Simulation summary

CuTiPSe5 (P-1), interstitial Se by r2SCAN+rVV10 with HSE06 band edges -> number of unpaired electrons (q = -2) 2
SrWON<sub>2</sub> (P1, triclinic), point defect C<sub>N</sub>, Wyckoff site 1a, x = 1.0, y = 0.03, z = 0.5 by r2SCAN with HSE06 band edges -> number of unpaired electrons (q = +1) 2
RbLaW<sub>2</sub>O<sub>8</sub> (rubidium lanthanum tungstate) (C2/m, monoclinic), point defect v<sub>W</sub>, atomic position 4i: 0.3, 0, 0.07 by r2SCAN with HSE06 band edges -> number of unpaired electrons (q = -4) 0.00
Hf<sub>3</sub>SnO<sub>8</sub> (hafnium tin oxide) (P2, monoclinic), point defect v<sub>Hf</sub>, Wyckoff site 1a, x = 0, y = 0, z = 0 by r2SCAN with HSE06 band edges -> number of unpaired electrons (q = +4) 2
R-niobia, point defect N<sub>O</sub>, atomic position 4i: 0.15, 0, 0.51 by r2SCAN with HSE06 band edges -> number of unpaired electrons (q = +1) 0.00
TaVO<sub>5</sub> (tantalum vanadium oxide) (P2<sub>1</sub>/c, monoclinic), point defect Va<sub>V</sub>, Wyck. 4e, frac. coords [0.15, 0.74, 0.56] by r2SCAN with HSE06 band edges -> number of unpaired electrons (q = +3) 2
MgGeN<sub>2</sub> (magnesium germanium nitride) (I-42d, tetragonal), point defect N<sub>i</sub> by r2SCAN with HSE06 band edges (remark: further charges may be stable) -> number of unpaired electrons (q = +3) 0.00